Computed values

GaAlSe2 (P-6m2) by DFT-LDA (remark: without LO-TO splitting) -> highest zone-center phonon frequency 457 cm-1
AgSnSb (F-43m), +0.75% uniaxial strain along [001] by DFT-LDA (remark: without LO-TO splitting) -> highest zone-center phonon frequency 116 cm-1
La6Sb3Se2S (C2/m, #12), uniaxial strain ∥ [010]: -3% by DFT (PBEsol) (remark: without LO-TO splitting) -> highest zone-center phonon frequency 206 cm-1
MgY3C (Pm-3m, #221), uniaxial strain ∥ [110]: +1% by hybrid DFT (HSE06) (remark: without LO-TO splitting) -> highest zone-center phonon frequency 280 cm-1